* Ti3Mo2, film with its surfaces parallel to the (0001) planes, approx. thickness: 9 Å, orientation: {111} (parent cubic basis), substitution: V for outermost Ti: MS0 net spin moment 0.30 μB per atom
* TaRu3Co2Al4 (Amm2): HSE06 hybrid DFT net spin moment 0.08 μB per atom
* hexagonal TaCrAlC (P63mc), (10-10) facet, d_slab = 12.9 Å: r2SCAN meta-GGA net spin moment 0.50 μB per atom
* triclinic CoNiPt2 (P-1): HSE06 hybrid DFT net spin moment 0.95 μB per atom
* orthorhombic HfCrAl4 (Pmma): BEEF-vdW net spin moment 0.19 μB per atom
* orthorhombic V2MoGe6 (C222), (001) facet, d_slab = 19.7 Å: DFT (PBEsol) net spin moment 0.11 μB per atom
* Gd3Ag3SiGe2 (P-6): r2SCAN meta-GGA net spin moment 2.35 μB per atom
* tetragonal MoMn2Ga (P4/mmm), (110) facet, d_slab = 8.4 Å: DFT (PBEsol) (remark: doubtful) net spin moment 0.66 μB per atom
* tetragonal V2Fe3Al (P4/mmm): DFT (PBEsol) net spin moment 0.12 μB per atom
* orthorhombic Co5Cu2 (Immm): DFT (PBEsol) net spin moment 1.14 μB per atom
* hexagonal Mn3Ge (P63/mmc), (10-11) facet, d_slab = 15.0 Å: HISS net spin moment 2.74 μB per atom
* orthorhombic Co6Al5Ge (Cmmm), (010) facet, d_slab = 6.0 Å: r2SCAN meta-GGA net spin moment 0.29 μB per atom